Computed values

With scalar-relativistic MP2, we obtain for an isolated system of one neutral lithium atom and one neutral vanadium atom (ΔE = E$_{pair}$ − ΣE_atom, lowest electronic state identified) (remark: not checked against measurements; less sure, as one determinant describes the pair poorly) an interatomic potential at 1.6 Å of 1.867 eV, an interatomic potential at 1.8 Å of 0.614 eV, an interatomic potential at 2 Å of -0.070 eV and an interatomic potential at 2.2 Å of -0.445 eV.

Calculations on an O atom (bonded to 3 Hf at 2.00 to 2.18 Å; 4.3 Å into the monoclinic HfO2(010) from the electrode's outer plane) in a stack of TiN(001)/monoclinic HfO$_2$(010)/TiN(001) capacitor with excess oxygen (3.7 atoms/nm²) with r2SCAN ΔSCF (remark: atoms' shifts narrowly missed their lab check; one small model of the interface; the shift's zero is unsure by a few tenths of an eV) yield an E$_B$ − ⟨E$_B$⟩ for O 1s (average taken in monoclinic HfO$_2$(010), 3–5.5 Å from the metal) of -0.31 eV.

With rev-vdW-DF2, we obtain for lead atom replacing tin in a free-standing 1T-SnS$_2$ monolayer (remark: not checked against measurements) a formation energy when neutral (from fcc Pb and α-Sn) of 1.34 eV.

Calculations on an As–As defect pair ($\mathrm{As_{Si}}$–$\mathrm{As_{Si}}$) in alpha-quartz SiO$_2$ in P3$_2$21 (charge +1, spin 1/2, about C1 symmetry, nucleus: O with 2 As at 1.68 to 2.00 Å, 2.0 Å from the atom with the most spin) with r2SCAN on HSE06 geometries (remark: this charge is never the stable one) yield an oxygen-17 quadrupole coupling constant (QCC) of -8.09 MHz and a site spin magnetisation (Voronoi-cell integration) of 0.257 electrons.

With rev-vdW-DF2, we obtain for the reaction CHCCHC* → CHCCC* + H* on Al-terminated θ-CuAl2(001) (remark: this method missed its lab check; the surface itself rearranges) an E$_{TS}$ − E$_{IS}$, with the adsorbed reactant as initial state of 1.17 eV.

Calculations on Ga on Al's site in alpha-Al2O3 in R-3c (net spin 0 μB at charge 0 and 1 μB at charge -1) with HISS (remark: one charge is never the lowest (negative U); from an extrapolated curve; such values missed their lab check) yield a Franck–Condon energy E$_{FC}$ in final charge state -1, from the ground-state geometry of initial charge state 0 of 2.07 eV and a mean number of phonons emitted (Huang–Rhys factor) on relaxing in charge state -1 from the charge 0 geometry of 38.

Calculations on Zr(MeCp)2 adsorbed on Si-terminated ZrSi2(021) (axes c < a < b) with RPBE//rev-vdW-DF2 (remark: the same calculation in rev-vdW-DF2 missed its lab check) yield an E$_f$ [reference phases: Zr(s), CH$_4$(g), H$_2$(g)] of 12.18 eV.

Calculations on the reaction O-H* + Hf(NMe2)4 → O-Hf(NMe2)3* + HNMe2 (Hf(NMe2)4 = tetrakis(dimethylamido)hafnium) at a full inhibitor layer of acetic acid (bound by AcOH + OH* → C2H3O2* + H2O; 3.9 per nm²), less one molecule per cell, on a-Ta$_2$O$_5$ with a surface OH coverage of 4.7 per nm² (lateral cell area: 1.27 nm²) with HSE06-D3(BJ)//r2SCAN+rVV10 (remark: not checked against measurements; one patch of a glass that a learned potential made; the slab has a lower form) yield a final-state energy with products adsorbed, relative to reactants at infinite separation of -2.29 eV.

With LC-ωPBE-D3(BJ)/SMD//B3LYP-D4, we obtain for Si–O bond scission in aqueous SiF$_3$-OSiH$_3$, a molecular model of SiO$_2$, by H2O with the aid of H$_3$PO$_4$ (3 extra explicit H2O, [etchant] = 1 M, associative pathway) (remark: this method missed its lab check) a Gibbs energy of activation at 25 °C taken as the largest increase from the reactants or any preceding minimum of 52.9 kJ mol⁻¹ and a base-10 logarithm of the per-bond Eyring rate in s⁻¹ at 25 °C and an etchant concentration of 1 mol L⁻¹ of 3.5.

With PBE0-D3(BJ)//ωB97X-D3(BJ), we obtain for dissociative electron ionisation of an isolated TaFCl$_4$ molecule giving neutral TaCl$_4$, F⁺ and 2 outgoing electrons (remark: not checked against measurements) a thermodynamic threshold (T = 0 K) of 22.67 eV.

With harmonic transition-state theory on optB88-vdW//rev-vdW-DF2, we obtain for SiHF$_3$(ads) → SiHF$_2$(ads) + F(ads) on the Ir(211) surface (remark: the same calculation in rev-vdW-DF2 missed its lab check on barriers; it probably has a faster way to split; DFT didn't follow the whole path) a log10 k$_{fwd}$ (s⁻¹) at 200 °C of 3.3, a log10 k$_{fwd}$ (s⁻¹) at 300 °C of 4.8, a log10 k$_{fwd}$ (s⁻¹) at 400 °C of 5.9, a log₁₀(k_−1/s⁻¹), reverse step, per site with θ = 1 for each reacting adsorbate, T = 300 °C of 5.1 and a log10 of the reactive sticking coefficient at 300 °C of -7.5.

With LC-ωPBE-D3(BJ)/SMD//B3LYP-D4, we obtain for the aqueous cleavage of the Si-Si bond of Si(SiH3)(PH2)(OH)-SiH3 (a cluster model of silicon with phosphorus) by HF2⁻ (3 further explicit waters, etchant at 1 mol/L, associative path) (remark: this method missed its lab check) a Gibbs energy change ΔG for forming the prereaction complex from the separated reactants at 25 °C of 22.3 kJ mol⁻¹, a G(TS1) − ΣG(isolated reactants) at 25 °C (Si–F bond formation and 2 H transfers) of 57.1 kJ mol⁻¹, a ΔG$_{IM}$ relative to the sum of the isolated reactants (adduct intermediate, T = 25 °C) of 46.8 kJ mol⁻¹, a ΔG(TS2) vs. separated reactants (Si–Si cleavage, 3 H transfers, 25 °C) of 96.8 kJ mol⁻¹ and a relative free energy of the product complex (PC) at 25 °C, with the sum of the isolated reactants set to zero of -78.8 kJ mol⁻¹.

Calculations on a freestanding ZrO$_2$ membrane with (011) faces and 4 cation layers, derived from the monoclinic P21/c polymorph (adsorbate-free) with r2SCAN+rVV10 (remark: not checked against measurements) yield an E$_{surf}$ (mean of both faces) of 1.73 J m-2, a total energy relative to the bulk m-phase (P21/c) of 1025.8 meV per cation and an absolute vacuum-level difference between the two surfaces of 0.00 eV.

With ωB97X-D3(BJ), we obtain for gaseous GeF4(NCMe)⁻ (doublet, in loosely held pieces, anion of: (acetonitrile)tetrafluorogermanium) a Ge-F distance (min.) of 1.774 Å and an interatomic distance d(Ge-N) of 6.308 Å.

Calculations on an ordered monolayer of the phosphonic acid C12H11O3P (R-PO(OH)2 → RPO3H* + ½ H2, R = biphenyl-4-yl) on clean molybdenum (110) surface (4.77 molecules/nm², 2 per cell) with rev-vdW-DF2 (remark: not checked against measurements) yield a grafting energy per molecule from the vapour onto the ungrafted surface (favourable when negative) of -3.61 eV, a monolayer formation energy per unit area from the uncoated surface and the gas (negative if favourable) of -17.2 eV/nm² and a work function of the bare surface of 4.83 eV.

With transition-state theory on rev-vdW-DF2//r2SCAN+rVV10, we obtain for the reaction O-H* + HfCp(NMe2)3 → O-Hf(C5H5)(NMe2)2* + HNMe2 (HfCp(NMe2)3 = (cyclopentadienyl)tris(dimethylamido)hafnium) at a full inhibitor layer of pyrrole (bound by pyrrole + OH* → C4H4N* + H2O; 3.3 per nm²) on a-HfO$_2$ with a surface OH coverage of 6.7 per nm² (1.19 nm² slab cell, gas phase at 10 Pa) (remark: not checked against measurements; one patch of a glass that a learned potential made; with estimated vibrations) a log10 of the rate constant from the adsorbed state in s⁻¹ at 250 °C of -6.1.